DFT results

Task: estimate the r2SCAN linear response, Monte Carlo result for Li₄FeSb₂ (space group #91) (transition: Néel).
Answer: Néel temperature by linear response 404 K